formula & space group & method & remark & result \\
\hline
AuHf₂W & #65 & HISS & - & volume 18.9 Å³ per atom \\
Hg₅S₄Te & #119 & DFT-r2SCAN & without LO-TO splitting & highest zone-center phonon 256 cm⁻¹ \\
Au₄BaSn₂Sr₃ & #5 & SevenNet-l3i5 (machine-learned potential) & - & transverse speed of sound in a polycrystal 1.198 km/s; elastic Debye temperature 130.2 K \\
InGa2Al3Sb6 & P3m1 & DFT-PBEsol & without LO-TO splitting & highest zone-center phonon 317 cm⁻¹ \\
Br₂FeH₄O₂ & #12 & DFT-r2SCAN & doubtful: the run may have ended in a false, metastable or unconverged electronic or spin state & electron effective mass 2.45 electron masses \\
C₂Ta₃V & #6 & PET-OMAD-S (machine-learned potential) & without LO-TO splitting & highest zone-center phonon 717 cm⁻¹ \\
Ni₃RuSi₂ & #99 & DFT (LDA) & - & density of states within about 0.2 eV of the Fermi level 0.581 states/eV per atom \\
Br₆NaRb₂Tl & #148 & DFT-PBEsol & - & electron effective mass 0.47 electron masses \\